DFT (PBE) predicts that the neutral Ni vacancy (VNi) (9-fold site) in Al5Ni2 (P6_3/mmc) (supercell of 28 atoms, under aluminum-rich conditions) has an E_f of 0.30 eV. r2SCAN+rVV10 predicts that a neutral Ta-on-Nb antisite (TaNb) (site 1 of 2) in HfN4Nb2Ta (P3m1) (pure-element reservoirs, 32-atom supercell) (remark: doubtful: it includes the strain energy of another functional's geometry) has an E_f of 0.20 eV. DFT (PBE) predicts that a neutral Se-on-S antisite (SeS) in SSe2TeZn4 (P-42m) (pure-element reservoirs, 32-atom supercell) (remark: doubtful: it includes the strain energy of another functional's geometry) has an E_f of 0.31 eV. SCAN predicts that the neutral C vacancy (VC) (next to 1 Si and 3 W) in C2SiW (P6_3mc) (pure-element reservoirs, 32-atom supercell) (remark: doubtful: it includes the strain energy of another functional's geometry) has an E_f of -0.09 eV. rVV10 predicts that a neutral Te-on-Bi antisite (TeBi) in BiGeSbTe4 (R3m) (pure-element reservoirs, 28-atom supercell) has an E_f of 1.13 eV. r2SCAN meta-GGA gives a neutral Ca-on-Cu antisite (CaCu) in CaCuO2 (P4/mmm) (pure-element reservoirs, 32-atom supercell) an E_f of -2.71 eV. DFT (PBE) predicts that a neutral Be-on-Cr antisite in Be2Cr (P63/mmc) (36-atom cell, Be-rich) (remark: doubtful) has an E_f of 0.66 eV. rSCAN gives a neutral Al-on-Nb antisite (AlNb) in AlCo2Nb (P4/mmm) (pure-element reservoirs, 32-atom supercell) (remark: doubtful: it includes the strain energy of another functional's geometry) an E_f of -0.20 eV. r2SCAN meta-GGA gives a neutral O interstitial (O_{i}) in tetragonal lanthanum carbide (I4/mmm) (supercell of 24 atoms, under carbon-rich conditions) an E_f of -3.02 eV. PET-OMAD-S (machine-learned potential) gives the neutral Ge vacancy (VGe) in GeMgO6Ti2 (R3) (pure-element reservoirs, 40-atom supercell) an E_f of -0.67 eV. PBE+D4 predicts that a neutral Cl-on-I antisite (ClI) in cesium dichloroiodate (CsICl2) (R-3m) (pure-element reservoirs, 32-atom supercell) (remark: doubtful: it includes the strain energy of another functional's geometry) has an E_f of 0.49 eV. DFT (PBE) gives a neutral Te-on-Se antisite (next to 3 Mo) in WMoSe2Te2 (P3m1) (24-atom cell, from the pure elements) (remark: doubtful: it includes the strain energy of another functional's geometry) an E_f of 0.90 eV.